Computed values

crystal; case; theory; remark; lower limit of log₁₀[r_uptake(bare Si)/r_uptake(SiOCH)] at 500 °C; lower limit of log₁₀[r_uptake(bare Si)/r_uptake(SiOCH)] at 600 °C; upper bound of log₁₀ of the uptake rate on bare silicon relative to SiOCH at 500 °C; upper bound of log₁₀ of the uptake rate on bare silicon relative to SiOCH at 600 °C
bare Si(100), with buckled dimers (p(2×2)) versus methylated amorphous SiO2 (a model of SiOCH), with 2.8 Si-CH3 and 1.4 OH per nm²; initial uptake of (tert-butyl)phosphine with no inhibitor, p_precursor = 10 Pa; transition-state theory on HSE06-D3(BJ)//r2SCAN+rVV10 (no better than guessing on published processes); "r2SCAN+rVV10 missed its lab check on sticking probabilities; first steps on ideal surfaces, not a film's selectivity; one patch of a glass that a learned potential made; the limits are for a further step that takes 1 s or no time; the slab may have a lower form; this approach missed its lab check on selectivity; uptake on SiOCH may be too low; uptake on bare Si may be too low"; 17.9; 14.9; 20.1; 18.4